First-principles data

* IrSbTe(100) slab [Pca2₁], 9.6 Å film: revPBE VBM depth below vacuum 4.70 eV
* SnGeSi4 [Imm2], (010) surface, 18.0 Å film, hydrogen-capped: WC (remark: doubtful: it includes the strain energy of another functional's geometry) E_surf with the bulk solid and H₂ molecules as reference states 0.202 J/m²